diamond cubic silicon, arsenic–tellurium defect pair (As(Si)–Te(Si)) by r²SCAN => binding energy for As(Si)⁺ + Te(Si)⁺ -> (As(Si)–Te(Si))²⁺ (positive if bound) -0.24 eV, binding energy for As(Si)⁺ + Te(Si)⁰ -> (As(Si)–Te(Si))⁺ (positive if bound) 0.55 eV
m-hafnium oxide, zirconium–fluorine defect pair (Zr(Hf)–F(i)) by HSE (remark: Zr_Hf–F_i(+1) can rearrange into a lower defect; Zr_Hf–F_i can rearrange into a lower defect; F_i(+1) can rearrange into a lower defect; F_i can rearrange into a lower defect) => binding energy for Zr(Hf)⁰ + F(i)⁺ -> (Zr(Hf)–F(i))⁺ (positive if bound) 0.03 eV
m-zirconia, carbon–calcium defect pair (C(O)–Ca(Zr)) by HSE (remark: C_O(+6) may not be converged) => binding energy for C(O)⁶⁺ + Ca(Zr)²⁻ -> (C(O)–Ca(Zr))⁴⁺ (positive if bound) 3.07 eV
2H-aluminum nitride, silicon–nitrogen defect pair (Si(Al)–N(i)) by PBE0 => binding energy for Si(Al)⁺ + N(i)⁺ -> (Si(Al)–N(i))²⁺ (positive if bound) -0.65 eV, binding energy for Si(Al)⁺ + N(i)⁰ -> (Si(Al)–N(i))⁺ (positive if bound) 0.27 eV, binding energy for Si(Al)⁺ + N(i)⁻ -> (Si(Al)–N(i))⁰ (positive if bound) 1.24 eV
alpha-quartz SiO2 (space group P3221), C on Si's site next to a vacancy of Si by HSE (remark: C_Si–v_Si(0) may not be converged; C_Si–v_Si can rearrange into a lower defect) => binding energy for C(Si)⁰ + V(Si)⁰ -> (C(Si)–V(Si))⁰ (positive if bound) 0.67 eV
sapphire (alumina), yttrium–vacancy defect pair (Y(Al)–V(O)) by HSE (remark: a lower state of Y_Al–v_O(+3) may be missing) => binding energy for Y(Al)⁺ + V(O)²⁺ -> (Y(Al)–V(O))³⁺ (positive if bound) 0.79 eV